Calculated properties

- tetragonal SnCu$_{2}$Mg$_{2}$Sb [P$\bar{4}$m2]: r2SCAN meta-GGA (remark: doubtful: it includes the strain energy of another functional's geometry) E$_{mix}$ (ref. MgCuSn and MgCuSb, both F$\bar{4}$3m) -4.499 meV per atom